Computed values

Formula & Functional & Remark & Allen-Feldman thermal conductivity at 300 K [W/mK] & Dth at 300 K [mm²/s] \\
\hline
amorphous Se-Te-Ge (40 at.% Te and 15 at.% Ge, balance Se) & r2SCAN+rVV10 & a learned potential made the glass; this method failed its lab check; its conductivities tend to be low & 0.128 & 0.106 \\
amorphous tantalum zirconium hafnium oxide (Zr/(Ta+Zr+Hf) = 0.38, Hf/(Ta+Zr+Hf) = 0.23) & r2SCAN+rVV10 & a learned potential made the glass; this method failed its lab check; its conductivities tend to be low & 0.837 & 0.347 \\
amorphous Ge-As-Te-Se (30 at.% As, 22 at.% Te and 14 at.% Se, balance Ge) & r2SCAN+rVV10 & a learned potential made the glass; this method failed its lab check; its conductivities tend to be low & 0.166 & 0.118 \\
amorphous Se-Ge-Ga (35 at.% Ge and 7 at.% Ga, balance Se) & r2SCAN+rVV10 & a learned potential made the glass; this method failed its lab check; its conductivities tend to be low & 0.185 & 0.131 \\
amorphous tin zinc zirconium oxide (Zn/(Sn+Zn+Zr) = 0.3, Zr/(Sn+Zn+Zr) = 0.23) & r2SCAN+rVV10 & a learned potential made the glass; this method failed its lab check; its conductivities tend to be low & 0.885 & 0.346 \\
amorphous LiTaO3 & r2SCAN+rVV10 & a learned potential made the glass; this method failed its lab check; its conductivities tend to be low & 0.723 & 0.288 \\
amorphous In20As8Te72 & r2SCAN+rVV10 & a learned potential made the glass; this method failed its lab check; its conductivities tend to be low & 0.135 & 0.117 \\
amorphous Ti44Si33Ta23 oxide & r2SCAN+rVV10 & a learned potential made the glass; this method failed its lab check; its conductivities tend to be low & 0.775 & 0.365 \\
amorphous lanthanum hafnium zirconium silicon oxide (Hf/(La+Hf+Zr+Si) = 0.23, Zr/(La+Hf+Zr+Si) = 0.17, Si/(La+Hf+Zr+Si) = 0.07) & r2SCAN+rVV10 & a learned potential made the glass; this method failed its lab check; its conductivities tend to be low & 0.724 & 0.326 \\
amorphous tantalum niobium silicon oxide (Nb/(Ta+Nb+Si) = 0.27, Si/(Ta+Nb+Si) = 0.09) & r2SCAN+rVV10 & a learned potential made the glass; this method failed its lab check; its conductivities tend to be low & 0.695 & 0.324 \\
amorphous Se-Ge-As-Sb (9 at.% Ge, 5 at.% As and 5 at.% Sb, balance Se) & r2SCAN+rVV10 & a learned potential made the glass; this method failed its lab check; its conductivities tend to be low & 0.132 & 0.103 \\
amorphous Se-As (7 at.% As, balance Se) & r2SCAN+rVV10 & a learned potential made the glass; this method failed its lab check; its conductivities tend to be low & 0.132 & 0.104 \\
amorphous magnesium silicon oxide (Si/(Mg+Si) = 0.5) & r2SCAN+rVV10 & a learned potential made the glass; this method failed its lab check; its conductivities tend to be low & 1.07 & 0.485 \\
amorphous H37B36Si27 at 2.069 g/cm³ & r2SCAN+rVV10 & a learned potential made the glass; this method failed its lab check; its conductivities tend to be low & 0.536 & 0.258 \\
amorphous As49Ge21Te20S10 & r2SCAN+rVV10 & a learned potential made the glass; this method failed its lab check; its conductivities tend to be low & 0.159 & 0.112 \\
amorphous Se-Ge (42 at.% Ge, balance Se) & r2SCAN+rVV10 & a learned potential made the glass; this method failed its lab check; its conductivities tend to be low & 0.175 & 0.125 \\